With r2SCAN, we obtain for PrPt4In (F-43m) a principal component of the electric field gradient at the platinum site of -30.0 ×10²¹ V/m² and a Pt-site field-gradient asymmetry parameter of 0.00.

With r2SCAN, we obtain for Ba3IrO7 (#127) a principal component of the electric field gradient at the iridium site of 20.3 ×10²¹ V/m², an Ir-site field-gradient asymmetry parameter of 0.18, a modulus of the iridium nuclear quadrupole coupling e²Qq/h of 400 MHz and a highest NQR transition frequency for Ir of 201 MHz.

Calculations on AuAl (#62) with r2SCAN yield a principal component of the electric field gradient at the gold site of -15.2 ×10²¹ V/m², an Au-site field-gradient asymmetry parameter of 0.28, a modulus of the gold nuclear quadrupole coupling e²Qq/h of 201 MHz and a highest NQR transition frequency for Au of 102 MHz.

With r2SCAN, we obtain for La3Pt2Si3 (#63) a principal component of the electric field gradient at the platinum site of 48.5 ×10²¹ V/m² and a Pt-site field-gradient asymmetry parameter of 0.07.

With r2SCAN, we obtain for CaYAuSi3 (#69) a principal component of the electric field gradient at the gold site of 14.9 ×10²¹ V/m², an Au-site field-gradient asymmetry parameter of 0.12, a modulus of the gold nuclear quadrupole coupling e²Qq/h of 197 MHz and a highest NQR transition frequency for Au of 98.5 MHz.

Calculations on Fe2RhPt2 (C2/m) with r2SCAN yield a principal component of the electric field gradient at the platinum site of -4.85 ×10²¹ V/m² and a Pt-site field-gradient asymmetry parameter of 0.57.

Calculations on TlAuBr3 (#36) with r2SCAN+rVV10 yield a principal component of the electric field gradient at the gold site of -21.4 ×10²¹ V/m², an Au-site field-gradient asymmetry parameter of 0.01, a modulus of the gold nuclear quadrupole coupling e²Qq/h of 283 MHz and a highest NQR transition frequency for Au of 141 MHz.

With r2SCAN, we obtain for Ba6InGa (I4/mmm) a principal component of the electric field gradient at the indium site of -4.04 ×10²¹ V/m², an In-site field-gradient asymmetry parameter of 0.00, a modulus of the indium nuclear quadrupole coupling e²Qq/h of 75.4 MHz, a highest NQR transition frequency for In of 12.6 MHz, a principal component of the electric field gradient at the gallium site of -2.99 ×10²¹ V/m² and a Ga-site field-gradient asymmetry parameter of 0.00.